Crystal & Symmetry & Case & Theory & Remark & log10 of the vacancy-to-host-atom ratio at which half of the bromine is trapped at 100 °C & log10 of the vacancy-to-host-atom ratio at which half of the bromine is trapped at 400 °C & log10 of the vacancy-to-host-atom ratio at which half of the bromine is trapped at 800 °C \\
\hline
WC & P-6m2 & Br trapped at a vacancy of C & r2SCAN+rVV10 on rescaled r2SCAN geometries & not checked against measurements; the small cell strains the interstitial, raising its energy & -103.2 & -56.9 & -35.4 \\
TiSi$_2$ & Cmcm, No. 63 & Br at a vacancy trap on the Ti sublattice & RPBE on rescaled r2SCAN geometries & not checked against measurements; the lowest interstitial has a host atom off its site, which may take a high barrier to reach & -40.7 & -22.6 & -14.3 \\
TaN & P$\bar{6}$2m, No. 189 & Br at a vacancy trap on the N sublattice & r2SCAN+rVV10 on rescaled r2SCAN geometries & not checked against measurements; the small cell strains the interstitial, raising its energy & -48.8 & -27.0 & -17.0 \\